Simulation summary

crystal & system & theory & remark & equilibrium charge state for E$_F$ = E$_{VBM}$ of a-Si$_3$N$_4$ [e] & stable charge q with the Fermi energy at the amorphous Si$_3$N$_4$ conduction-band edge [e] \\
\hline
N dangling bond (backed by two Si) near the interface of SiO2 on Si3N4 (model 2) & 2.9 angstroms inside the Si$_3$N$_4$ (amorphous) from interface 2 & TASK & one site in one model; shallow levels aren't counted & 0.00 & -1 \\